DFT results

## Mn2AgAl3 (P4/mmm, tetragonal)
DFT (PBEsol) results
C13: 112.3 GPa
C33: 127.8 GPa
C44: 76.05 GPa
largest on-site spin moment: 2.084 μB
E_MCA (positive: easy axis, negative: easy plane): 0.098 meV per atom
volumetric magnetocrystalline anisotropy Kmc (positive for easy axis, negative for easy plane): 1.139 MJ/m³